Calculated properties

As vacancy near the interface of pseudomorphic Al0.25Ga0.75As on GaAs(001), interface 1, 9.2 Å into GaAs, 4×Ga coordination by HSE06 hybrid DFT (remark: one site in one model; the defect moves or rebonds away from this site) -> M_tot (spin) for charge state -2 1 Bohr magnetons, nearest Ga–Ga spacing across the vacancy for q = -2 2.47 Å, largest atomic Hirshfeld spin population, on Ga, charge state -2 0.19 Bohr magnetons
titanium aluminide (TiAl) (P4/mmm), freestanding [110]-oriented nanowire, 1.71 nm in diameter,, indexed to the four-atom unit cell, 40 atoms per translational repeat, i.e. Al20Ti20 by r2SCAN meta-GGA (remark: not checked against measurements; magnetic here, unlike the bulk, perhaps spuriously) -> per-atom excess energy E_exc vs. bulk (0 K) 0.473 eV atom⁻¹, energy relative to bulk, normalised to the nominal surface area (T = 0 K) 2.01 J/m2
regular C-C bond with added H and OH near the interface of SiO2 on the polar faces of 4H-SiC (model 4), 1.1 Å deep in 4H-SiC, interface 1, Si-face (0001) 4H-SiC/SiO2 by HISS (remark: one site in one model; a lower structure may be missing; the defect moves or rebonds away from this site; a nearby site is lower; a lower state of another sort isn't counted; not checked against measurements) -> passivation reaction energy (negative if exothermic) exchanging atoms with H2 molecules and O2 molecules (Fermi level at mid-gap of 4H-SiC) -0.72 eV, passivation reaction energy (negative if exothermic) from H2O (Fermi level at mid-gap of 4H-SiC) 2.04 eV
Si0.5Ge0.5(100) with Si–OH and Ge–H on every dimer, alternating between the two sides of the row, etch step (*GeH)(*Si)2Si(OH) + H2O(g) + H2O(g) → (*Si)2Si(OH)2 + *GeH2 + H2O(g) (H2O breaking the Si-Ge dimer bond, with a second H2O as the proton's relay), initial coordination shell of Si: O at 1.66 Å, two Si at 2.35 and 2.36 Å, Ge at 2.47 Å, rupture of the 2.47 Å bond, supercell area 1.22 nm² by r²SCAN+rVV10 (remark: one random arrangement of the alloy) -> change in outward dipole moment per cell from the initial surface to the transition state 0.24 e Å, transition-state Hirshfeld charge of the reacting germanium atom -0.08 e, transition-state Hirshfeld charge of the reacting silicon atom 0.29 e, outward surface dipole change per cell from before to after the step, with any gas-phase product removed -0.07 e Å
a-In-Ga-O (cation ratio In:Ga = 1:5), O atom (neighbours Ga at 1.87 Å (which has 5 O), Ga at 1.88 Å (4 O), Ga at 1.96 Å (4 O); 2.87 Å from the defect) at an O vacancy (charge +2; the missing O was bonded to 2 In and 2 Ga; nearest metals Ga at 2.0 Å, In at 2.4 Å, In at 3.0 Å, Ga at 3.1 Å and In at 3.3 Å), 1 eV broadening, energies calibrated against the measured ZnO peak by r²SCAN with half a core hole (remark: not checked against measurements; a learned potential made the glass; includes a lasting rearrangement of the glass) -> O K-edge XAS peak cross-section (1st of 2 peaks) 0.97 Mb, O K-edge absorption cross section at the 2nd of 2 peaks 1.16 Mb
reaction Rh(acac)(cod)* → Rh(CH3C(O)CHC(CH2)O)(cod)* + H* on Rh(111) precovered with 11.4 Al per nm², 1.57 nm² cell, acac: acetylacetonate, cod: 1,5-cyclooctadiene by harmonic transition-state theory on rev-vdW-DF2 (remark: this method missed its lab check on clean surfaces' barriers; a bond is so stretched that an adsorbate may be little more than its pieces; the layer has a lower arrangement that the search missed; the surface itself rearranges; the search may have missed a lower arrangement of the layer; may be too fast, as any rise to the separated fragments isn't counted) -> log10 of the rate constant of the forward reaction in s⁻¹ at 200 °C -1.6, log10 of the rate constant of the forward reaction in s⁻¹ at 300 °C 0.9, log10 of the rate constant of the forward reaction in s⁻¹ at 400 °C 2.7
bixbyite yttria, (Ge_Y + Ca_Y) complex, charge +2, spin 1, on the Y site with 6 O at a mean 2.28 Å and the Y site with 6 O at a mean 2.28 Å, about C1 symmetry, nucleus: O with 1 Ge at 1.78 Å, 2 Y at 2.46 to 2.64 Å and 1 Ca at 2.68 Å, 3.08 Å from the atom with the most spin by HSE06 hybrid DFT -> ¹⁷O isotropic hyperfine coupling constant -3.48 MHz, electron–nuclear dipolar coupling constant T for ¹⁷O (A∥ = A_iso + 2T) -4.12 MHz, oxygen-17 quadrupole coupling constant (QCC) -6.20 MHz, η 0.08, Voronoi atomic spin population ρ 0.061 electrons, local s-channel spin population (PAW-sphere projection) 0.001 electrons
one Si atom on free-standing monolayer h-BN with a single B vacancy, at the transition state for passing through by HSE06-D3(BJ) on r²SCAN+rVV10 geometries -> total spin magnetic moment 1 Bohr magnetons, computed Eg at Γ (71-atom periodic sheet) 0.57 eV
V-doped 4H-SiC (P6₃mc, 1.3×10²¹ cm⁻³, 2.78% of C sites substituted), supercell with periodic neutral dopants, hexagonal site, 4 nearest-neighbour Si, lattice vectors of the undoped host (r2SCAN), site symmetry m, scalar-relativistic (no SOC) by HSE06 on r²SCAN geometries (remark: not checked against measurements) -> computed EC − EV of the undoped host 3.137 eV
BCl3 adsorbate on a clean IrO2(110) substrate, non-dissociative adsorption, θ = 0.83 nm⁻² by r²SCAN+rVV10 (remark: the thin slab distorts; at best metastable, as a reacted form is lower in r2SCAN+rVV10) -> shortest bond from adsorbate Cl to surface Ir 2.34 Å, shortest bond from adsorbate B to surface O 1.52 Å, largest adsorption-induced change in B-Cl bond length 0.199 Å
a-Ga-Zn-O (cation ratio Ga:Zn = 5:1), Ga atom (bonded to 4 O; 3.42 Å from the defect) at an O vacancy (charge 0; the missing O was bonded to 3 Ga; nearest metals Ga at 1.5 Å, Ga at 1.6 Å, Ga at 2.3 Å, Ga at 3.4 Å and Ga at 3.4 Å) by r2SCAN meta-GGA (remark: not checked against measurements; a learned potential made the glass; with the core hole its sign may differ) -> initial-state Ga 1s core-level binding energy shift relative to the Ga average in the defect-free film 0.08 eV, Ga 1s binding energy shift in the initial-state approximation, relative to the same atom without the defect 0.08 eV
NiF2(110) surface, reaction Ni* + F* + SiH4(g) → NiH* + SiH3F(g) at a top Ni atom (originally bonded to 5 F), surface area of 1.20 nm² per cell by r²SCAN+rVV10 (remark: not checked against measurements) -> reaction energy of ligand uptake -0.03 eV
carbon (C) (Fd-3m), (V_C + Mg_C) complex, charge -1, spin 3/2, about C2h symmetry, nucleus: C with 4 C at 1.54 to 1.55 Å, 2.42 Å from the atom with the most spin, mean of 4 alike by r²SCAN on HSE06 geometries (remark: the ground state is unsure) -> Voronoi atomic spin population ρ 0.032 electrons
gas-phase ion-pair formation e⁻ + MnCp(CO)(N2) → MnCp(N2)⁻ (as loosely held pieces) + CO⁺ + e⁻ by ωB97M-V//ωB97X-D3(BJ) (remark: not checked against measurements; a ground state's spin is unsure) -> thermodynamic threshold energy at 0 K 14.18 eV
a-In-Ga-O (cation ratio In:Ga = 2:1), O atom (neighbours Ga at 2.08 Å (which has 5 O), In at 2.17 Å (4 O), In at 2.25 Å (5 O), In at 2.32 Å (6 O); 3.05 Å from the defect) at an O vacancy (charge +2; the missing O was bonded to 3 In; nearest metals In at 2.3 Å, In at 2.6 Å, Ga at 2.9 Å, In at 3.3 Å and Ga at 3.4 Å) by LAK ΔSCF on r²SCAN geometries (remark: not checked against measurements; a learned potential made the glass; without the cell's charged background, about 0.2 eV higher per unit of positive charge) -> O 1s BE shift vs. mean O BE of the defect-free film 0.02 eV
cyclic fragment cyclo[CH2CH2CH2CH2CHCH] adsorbed at the Mo/Si-terminated (110) facet of tetragonal MoSi2 by RPBE//rev-vdW-DF2 (remark: the same calculation in rev-vdW-DF2 missed its lab check) -> adsorption energy E_ads (negative = bound) 0.01 eV, formation energy relative to CH4(g) and H2(g) 6.03 eV